Computed values

Crystal; Case; Theory; Remark; Result
Si3N4(10-10) (β phase, clean surface + 2.3 adsorbed HCl per nm²); reaction HCl(g) → HCl(surface, split or whole), cell area 1.32 nm²; RPA@PBEsol//r2SCAN+rVV10; "not checked against measurements; a rebuilt layer, which a real surface needn't reach"; ΔEr averaged over coverage from 0 to this value -4.22 eV
aluminum (111) surface, bare before adsorption, with 10.9 × 10¹⁴ F atoms/cm² adsorbed; reaction F(g) → F(surface), cell area 0.83 nm²; RPBE//r2SCAN+rVV10; "r2SCAN+rVV10 missed its lab check; a rebuilt layer, which a real surface needn't reach"; ΔEr averaged over coverage from 0 to this value -5.07 eV
Ru(0001) precovered with 1/4 ML O in hcp hollow sites (2×2) after adsorption of 7.9 Cl atoms per nm²; reaction HCl(g) → Cl(surface) + 1/2 H2(g), cell area 1.01 nm²; r2SCAN+rVV10; this method missed its lab check; ΔEr averaged over coverage from 0 to this value -1.14 eV
TiN(100) + 5.6 F/nm² (adsorbed on the bare surface); reaction F(g) → F(surface), cell area 0.71 nm²; RPBE//r2SCAN+rVV10; not checked against measurements; ΔEr averaged over coverage from 0 to this value -4.98 eV
initially bare Si0.5Ge0.5(100), with buckled dimers (p(2×2)), after adsorbing 1.6 Br per nm²; reaction 1/2 Br2(g) → Br(surface), cell area 1.23 nm²; (RPA+rSE)@PBEsol//r2SCAN+rVV10; "r2SCAN+rVV10 missed its lab check on metals; one random arrangement of the alloy"; ΔEr averaged over coverage from 0 to this value -2.14 eV
amorphous Al2O3 with 7.2 oxygen atoms per nm² of its clean surface exchanged for chlorine at 2 Cl per O; reaction O(surface) + Cl2(g) → 2 Cl(surface) + 1/2 O2(g), cell area 1.11 nm²; RPBE//r2SCAN+rVV10; "not checked against measurements; a rebuilt layer, which a real surface needn't reach; one patch of a glass that a learned potential made"; ΔEr averaged over coverage from 0 to this value 0.17 eV
hydroxylated m-ZrO2(-111) [4.5 bridging OH nm⁻², 0.8 OH nm⁻² → Cl]; reaction OH(surface) + HCl(g) → Cl(surface) + H2O(g), cell area 1.33 nm²; HSE06//r2SCAN+rVV10; not checked against measurements; ΔEr averaged over coverage from 0 to this value -0.65 eV
clean p(2×2)-reconstructed Ge(100) surface with asymmetric (buckled) dimers after uptake of 1.6 F atoms/nm²; reaction HF(g) → F(surface) + 1/2 H2(g), cell area 1.28 nm²; RPBE//r2SCAN+rVV10; r2SCAN+rVV10 missed its lab check on metals; ΔEr averaged over coverage from 0 to this value -0.68 eV
clean p(2×2)-reconstructed Si(100) surface with asymmetric (buckled) dimers after uptake of 1.7 Cl atoms/nm²; reaction HCl(g) → Cl(surface) + 1/2 H2(g), cell area 1.18 nm²; r2SCAN+rVV10; this method missed its lab check on metals; ΔEr averaged over coverage from 0 to this value -1.87 eV
rearranged form of amorphous SiO2 with OH, after adsorbing 4.1 HCl per nm²; reaction HCl(g) → HCl(surface, split or whole), 1.45 nm² cell; HSE06//r2SCAN+rVV10; "not checked against measurements; a rebuilt layer, which a real surface needn't reach; one patch of a glass that a learned potential made"; "ΔEr averaged over coverage from 0 to this value -0.35 eV; coverage-averaged reaction energy, 2.8 nm⁻² → this coverage -0.29 eV"
palladium (111) surface, bare before adsorption, with 7.6 × 10¹⁴ H atoms/cm² adsorbed; reaction 1/2 H2(g) → H(surface), cell area 0.79 nm²; rev-vdW-DF2//r2SCAN+rVV10; "r2SCAN+rVV10 missed its lab check; its electronic state is in doubt; r2SCAN+rVV10's magnetism here may be an artefact"; "ΔEr averaged over coverage from 0 to this value -0.52 eV; coverage-averaged reaction energy, 5.1 nm⁻² → this coverage -0.48 eV"
initially bare rutile TiO2(110), after adsorbing 5.2 HCl per nm²; reaction HCl(g) → HCl(surface, split or whole), 1.15 nm² cell; HSE06//r2SCAN+rVV10; "not checked against measurements; a rebuilt layer, which a real surface needn't reach; sensitive to the slab's thickness"; "ΔEr averaged over coverage from 0 to this value -0.84 eV; coverage-averaged reaction energy, 3.5 nm⁻² → this coverage -0.52 eV"
AlN(10-10), with one NH2 on each top Al and one H on each top N, after replacing 4.3 NH2 per nm² by Cl; reaction NH2(surface) + HCl(g) → Cl(surface) + NH3(g), cell area 0.93 nm²; rev-vdW-DF2//r2SCAN+rVV10; not checked against measurements; "ΔEr averaged over coverage from 0 to this value -0.94 eV; coverage-averaged reaction energy, 2.2 nm⁻² → this coverage -0.89 eV"
InP(110) + 1.4 Cl/nm² (adsorbed on the bare surface); reaction HCl(g) → Cl(surface) + 1/2 H2(g), cell area 1.47 nm²; rev-vdW-DF2//r2SCAN+rVV10; r2SCAN+rVV10 missed its lab check on metals; ΔEr averaged over coverage from 0 to this value -0.70 eV
HBr-treated bixbyite In2O3(111) (bare before treatment, 10.1 HBr/nm² adsorbed); reaction HBr(g) → HBr(surface, split or whole), cell area 1.78 nm²; r2SCAN+rVV10; "not checked against measurements; a rebuilt layer, which a real surface needn't reach"; "ΔEr averaged over coverage from 0 to this value -1.52 eV; coverage-averaged reaction energy, 6.8 nm⁻² → this coverage -0.85 eV"
nickel (100) surface, bare before adsorption, with 1.0 × 10¹⁴ H atoms/cm² adsorbed; reaction 1/2 H2(g) → H(surface), cell area 0.96 nm²; RPBE//r2SCAN+rVV10; r2SCAN+rVV10 missed its lab check; ΔEr averaged over coverage from 0 to this value -0.35 eV